## tetragonal Pr$_2$BiO$_2$ (I4/mmm), (101) facet, 7.6 Å film
PBEsol results
average nearest-neighbor distance: 2.432 Å
slab thickness between the outermost nuclei: 5.960 Å
separation of the closest pair of atoms: 2.172 Å

## InGa3AlN5 (Imm2), neutral In vacancy, 50-atom cell
HISS results
calculated energy separation between the highest filled and lowest empty states: 1.280 eV
total spin magnetic moment of the cell: 3 μ_B
max. atomic spin moment m$_s$: 0.706 μ_B

## rhombohedral KPrO$_2$ (R$\bar{3}$m)
MGGAC results
electronic density of states near the Fermi level (within about 0.2 eV): 1.592 states/eV per atom
Fermi-surface average of v$_F$: 0.514 10⁵ m/s
spin polarisation near the Fermi level: 100 %
max. atomic spin moment m$_s$: 1.890 μ_B

## TiPt12Sn3 (P4/mmm)
BEEF-vdW results
electronic density of states near the Fermi level (within about 0.4 eV): 0.371 states/eV per atom

## zinc metagermanate ilmenite, Se incorporated on the Zn sublattice, 1 in 8
r2SCAN+rVV10 results
substitutional energy: 5.7 eV

## Cd5HgSe6 (Cm), As substituting for Se (site 4 of 6), 1 in 18
PBEsol results
substitutional energy: 2.0 eV

## orthorhombic ordered Zr$_{0.5}$Ti$_{1.5}$N (Amm2)
MACE-MPA-0 (machine-learned potential) results
average volume per atom: 13 Å3/atom

## hexagonal HfNiGa (P$\bar{6}$2m), (10$\bar{1}$0) facet, 11.8 Å film
SG4 results
remark: doubtful: it includes the strain energy of another functional's geometry
specific surface energy: 2.5 J/m²

## cubic Nb$_4$Co$_4$SiGe$_3$ (P$\bar{4}$3m)
revTPSS results
average volume per atom: 15 Å3/atom

## orthorhombic TaVPt$_4$Ni$_2$ (C222)
N12 results
total magnetic moment per atom: 0.0 Bohr magnetons per atom

## LaMnSi (P4/nmm), (100) surface, 10.0 Å film
MACE-MPA-0 (machine-learned potential) results
specific surface energy: 1.0 J/m²

## tetragonal KRh$_2$P$_2$ (I4/mmm), (100) facet, 7.8 Å film
WC results
work function: 4.2 eV

## Cu3In2 (P-3m1), (0001) surface, 16.1 Å film
HSE06 results
work function: 4.1 eV

## tetragonal Ag$_5$Al (P4/mmm), neutral Al self-interstitial, 24-atom cell, Ag-rich
mBEEF results
remark: doubtful: it includes the strain energy of another functional's geometry
energy of formation: 2.3 eV

## orthorhombic LaFe$_2$C$_2$ (Fddd), (010) facet, 8.5 Å film
r2SCAN results
specific surface energy: 1.4 J/m²

## orthorhombic V$_3$Co$_{13}$ (Amm2), neutral Co vacancy (site 7 of 7), 32-atom cell
PBEsol results
remark: doubtful
electronic density of states near the Fermi level (within about 0.4 eV): 1.295 states/eV per atom
total spin magnetic moment of the cell: 20.15 μ_B
max. atomic spin moment m$_s$: 1.503 μ_B